Formula	Symmetry	Case	Functional	Result
Ti3Co3GeSi2	P-6	-1.5% uniaxial strain along [0001]	r2SCAN	volume 13 Å³ per atom
orthorhombic Cr2ZrTi2CN4	Imm2, orthorhombic	-	r2SCAN	unit cell dimension a 3.056 Å; lattice constant b 4.319 Å; cell parameter along the c axis 15.17 Å; ρ 5.954 g cm⁻³; mean nearest-neighbor separation 2.114 Å
tetragonal CdHg3Te4	I-42m, tetragonal	-	PBE0	calculated E_gap 0.8 eV
orthorhombic MoAgPt	Cmmm, orthorhombic	-	HSE06	incompressibility 194 GPa
cubic ZnS	Pm-3m, cubic	-	r2SCAN	D(E) averaged from about 0.2 eV below to about 0.2 eV above EF 0.555 states/eV per atom; ⟨vF⟩ 5.534 10⁵ m/s
trigonal InGa7Se5S3	P3m1, trigonal	-	r2SCAN+D3(BJ)	directionally averaged hole effective mass (harmonic mean) 0.398 m0
tetragonal IrMn	P4/mmm, tetragonal	(001) plane strained biaxially by +1%	r2SCAN	total magnetic moment per atom 0.0 μB/atom
orthorhombic IrCo3Ni	Imm2, orthorhombic	(010) plane strained biaxially by +1%	rVV10	calculated E_gap 0.0 eV